Simulation summary

With HSE, we obtain for the gadolinium scandium carbide Gd$_3$ScC (Pm-3m, #221) (on the lattice of Gd3ScO) a calculated E$_g$ of 0.00 eV.
Calculations on the yttrium scandium aluminum nitride YSc$_5$AlN$_7$ (R3m, #160) with BEEF-vdW (remark: doubtful: the gap is so narrow that the bands may be crossed or inverted) yield a calculated E$_g$ of 0.14 eV.
Calculations on ordered AlAs$_{0.5}$Sb$_{0.5}$ (P-4m2, #115) with PBEsol+D3 yield a calculated E$_g$ of 0.65 eV.
With HSE, we obtain for BaAg2GaSn (Imm2) a calculated E$_g$ of 0.00 eV.
With HSE, we obtain for La2PtSi3 (C2) a calculated E$_g$ of 0.00 eV.
Calculations on the calcium indium germanide CaInGe (C2/m, #12) (on the lattice of SrInGe) with HSE03 yield a calculated E$_g$ of 0.00 eV.
With HISS, we obtain for NbHf$_2$SiC$_4$ (P3m1, #156) a calculated E$_g$ of 0.00 eV.
With HSE, we obtain for the La-Cu-Sn compound La$_2$Cu$_2$Sn (Cmmm, #65) a calculated E$_g$ of 0.00 eV.
Calculations on the lanthanum rhodium nickel boride LaRh$_2$NiB (P4/mmm, #123) with HISS yield a calculated E$_g$ of 0.00 eV.
Calculations on the potassium iodide KI$_2$ (C2/m, #12) with B1WC yield a calculated E$_g$ of 2.86 eV.
With HSE, we obtain for the cadmium tin bromide CdSnBr$_6$ (R-3, #148) a calculated E$_g$ of 2.01 eV.
With M06-2X, we obtain for Li2InAlS2Se2 (C2) a calculated E$_g$ of 5.86 eV.
With HSE, we obtain for the Pd-Au-In compound PdAuIn$_2$ (P-3m1, #164) (+1.5% biaxial strain in the (0001) plane) a calculated E$_g$ of 0.00 eV.
With HSE, we obtain for the rubidium gold carbide RbAuC$_2$ (P4$_2$/mmc, #131) a calculated E$_g$ of 2.99 eV.
With r²SCAN, we obtain for the Rh-Ni-Al compound RhNiAl$_2$ (Pmma, #51) a calculated E$_g$ of 0.00 eV.
With M05-2X, we obtain for the sodium lithium calcium phosphide Na$_2$Li$_2$CaP$_2$ (R-3m, #166) (on the lattice of Na2Li2SrP2) a calculated E$_g$ of 3.53 eV.
With HSEsol, we obtain for MnRh2Ga (Fm-3m) (+1.5% uniaxial strain along [001], other dimensions held) a calculated E$_g$ of 0.00 eV.
Calculations on GaPbIO6 (P312) (+1% biaxial strain in the (0001) plane) with DD-r2SCANH yield a calculated E$_g$ of 3.90 eV.
With BLYP+SOC, we obtain for CuIn$_2$PSe$_2$ (I-4m2, #119) a calculated E$_g$ of 0.00 eV.
Calculations on the hafnium vanadium iodide HfVI$_6$ (C2/m, #12) (+1.5% biaxial strain in the (0001) plane, other dimensions held) with HSEsol yield a calculated E$_g$ of 2.37 eV.
Calculations on stannite-type AZTS (+0.5% biaxial strain in the (001) plane) with evGW@r2SCAN yield a calculated E$_g$ of 1.40 eV.
Calculations on the strontium silver fluoride SrAg$_6$F$_8$ (R-3, #148) (-3% uniaxial strain along [1-100]) with RS-DDH yield a calculated E$_g$ of 3.22 eV.
Calculations on ordered Mg$_{1.5}$Zn$_{0.5}$GeO$_4$ (P-3m1, #164) (on the lattice of Mg3ZnSi2O8) with r2SCAN+rVV10 yield a calculated E$_g$ of 3.85 eV.
Calculations on the Cs-Rb-Au-Bi compound CsRbAuBi (Ama2, #40) with DFT-LDA yield a calculated E$_g$ of 0.99 eV.
Calculations on ordered PbGe$_{0.5}$Si$_{0.5}$O$_4$ (C2/m, #12) with HSE yield a calculated E$_g$ of 1.37 eV.
When unstrained MgSiO3 (enstatite, Pbca) is measured, the band gap is 8.8 eV (300 K, normal-incidence specular reflectance). Calculations on magnesium metasilicate post-perovskite (+2% uniaxial strain along [010]) with PBEsol+D3(BJ) yield a calculated E$_g$ of 4.85 eV.
Calculations on InAlTe3 (R3c) with HSE yield a calculated E$_g$ of 0.00 eV.
With HSE, we obtain for the Sr-Y-Zn compound SrY$_3$Zn$_2$ (P4/mmm, #123) a calculated E$_g$ of 0.00 eV.
Calculations on barium dihydride (Pnma, #62) with DFT-LDA yield a calculated E$_g$ of 2.37 eV.
Calculations on Ge3P4 (P31c) with DD-r2SCANH yield a calculated E$_g$ of 1.13 eV.
With MS0, we obtain for BiSb$_3$S$_4$Te$_2$ (Cm, #8) (-2% uniaxial strain along [010]) a calculated E$_g$ of 0.67 eV.
With DD-RSH-CAM+SOC, we obtain for RbKAlF5 (Pmmm) (+1.5% shear strain between [010] and [100]) a calculated E$_g$ of 13.47 eV.